DFT results

1. interstitial H in amorphous In-Ga-Zn oxide (In:Ga:Zn = 1:2:1), 171-atom sample no. 5: r2SCAN + transition-state theory (remark: a learned potential made the glass; the activation energy is too high, to judge by measurements) activation energy of the defect's diffusivity (charge +1, 100 to 400 °C) 1.04 eV, log10 of the diffusivity's Arrhenius prefactor in cm²/s (charge +1, 100 to 400 °C) -1.9
2. H at an interstitial site in amorphous In-Ga-Zn oxide (In:Ga:Zn = 5:1:3 at. ratio), 168-atom sample no. 1: DD-PBE0 + transition-state theory with r2SCAN prefactors (remark: a learned potential made the glass; the activation energy is too high, to judge by measurements) activation energy of the defect's diffusivity (charge +1, 100 to 400 °C) 1.15 eV, log10 of the diffusivity's Arrhenius prefactor in cm²/s (charge +1, 100 to 400 °C) -1.5